Calculated properties

| Compound | System | Functional | Remark | Result |
|---|---|---|---|---|
| bare (100) face of Si with tilted dimers in p(2×2) periodicity | one impact of a neutral 25 eV H atom, at normal incidence, aiming point 0.1 Å from the highest Si atom, line of incidence 0.10 Å from surface Si and 1.82 Å from Si at a depth of 1.4 Å, substrate at 0 K, depths relative to the highest substrate atom, positive into the substrate | r²SCAN molecular dynamics | the pseudopotentials make the closest collision's repulsion too low; one trajectory, not a mean | depth of the projectile at t = 5.4 fs -1.33 angstrom; depth of the projectile at t = 6.4 fs -1.93 angstrom; depth of the projectile at t = 7.3 fs -2.52 angstrom |
| bare Pt(111) surface | one impact of a neutral 4 eV Xe atom, impact at 45° to the surface normal on a slab at 0 K, incoming line at perpendicular distances of 1.53 and 1.54 Å from two uppermost Pt atoms, depth positive below the highest host atom and negative above | r²SCAN molecular dynamics | one trajectory, not a mean | depth of the projectile at t = 148.3 fs -2.07 angstrom; depth of the projectile at t = 172.3 fs -2.06 angstrom; depth of the projectile at t = 244.3 fs -2.61 angstrom; depth of the projectile at t = 316.3 fs -3.38 angstrom; depth of the projectile at t = 352.3 fs -3.78 angstrom; depth of the projectile at t = 424.3 fs -4.54 angstrom |
| rearranged NH$_2$/NH-functionalized a-Si$_3$N$_4$ surface | one impact of a neutral 25 eV Ar atom, incident along the normal, aimed at a point 0.1 Å from the highest Si atom, on a line that passes 0.60 Å from H 0.7 Å above the top and 0.66 Å from N at the top, slab at 0 K, depths below the host's highest atom, negative above it | r²SCAN molecular dynamics | one trajectory, not a mean; a learned potential made the glass | depth of the projectile at t = 36.8 fs -0.54 angstrom; depth of the projectile at t = 50.7 fs 0.01 angstrom; depth of the projectile at t = 80.8 fs 0.23 angstrom; depth of the projectile at t = 108.7 fs -0.01 angstrom; depth of the projectile at t = 153.9 fs -0.64 angstrom; depth of the projectile at t = 174.7 fs -0.98 angstrom |
| bare Cu(111) surface | one impact of a neutral 35 eV Ar atom, at normal incidence, aiming point 0.1 Å from the highest Cu atom, line of incidence 0.10 Å from surface Cu and 1.36 Å from Cu at a depth of 2.1 Å, substrate at 0 K, depths relative to the highest substrate atom, positive into the substrate | r²SCAN molecular dynamics | one trajectory, not a mean | depth of the projectile at t = 38.2 fs -1.49 angstrom; depth of the projectile at t = 54.9 fs -2.16 angstrom; depth of the projectile at t = 69.2 fs -2.77 angstrom; depth of the projectile at t = 83.9 fs -3.39 angstrom; depth of the projectile at t = 98.6 fs -4.01 angstrom |
| bare W(110) surface | one impact of a neutral 5 eV H atom, at normal incidence, aiming point 0.1 Å from the highest W atom, line of incidence 0.10 Å from surface W and 1.48 Å from W at a depth of 2.1 Å, substrate at 0 K, depths relative to the highest substrate atom, positive into the substrate | r²SCAN molecular dynamics | one trajectory, not a mean; leaves out the loss to the electrons, which may be larger | depth of the projectile at t = 0.3 fs -2.86 angstrom; depth of the projectile at t = 2.2 fs -2.22 angstrom; depth of the projectile at t = 3.9 fs -1.59 angstrom; depth of the projectile at t = 5.9 fs -1.09 angstrom; depth of the projectile at t = 6.8 fs -1.22 angstrom; depth of the projectile at t = 8.7 fs -1.86 angstrom |
| graphite(0001) | one impact of a neutral 56 eV Ar atom, incident along the normal, aimed at a point 0.1 Å from the middle of the widest gap between the top atoms, on a line that passes 1.32 Å from C at the top and 1.36 Å from C at the top, slab at 0 K, depths below the host's highest atom, negative above it | r²SCAN molecular dynamics | one trajectory, not a mean | depth of the projectile at t = 37.3 fs 0.17 angstrom; depth of the projectile at t = 78.1 fs -0.04 angstrom; depth of the projectile at t = 105.5 fs -1.20 angstrom; depth of the projectile at t = 116.1 fs -1.76 angstrom; depth of the projectile at t = 127 fs -2.34 angstrom; depth of the projectile at t = 148.8 fs -3.54 angstrom |